First-principles data

Calculations on Sb substituted for Si at the Σ3 (112)[1-10] STGB in cubic fluorite-type CoSi2 (substituting on the most compressed Si site, one solute atom per 1.04 nm²) with r2SCAN meta-GGA (remark: not checked against measurements) yield a solute segregation energy, referenced to a substitutional site in bulk CoSi2 (negative values favour segregation) of -0.16 eV.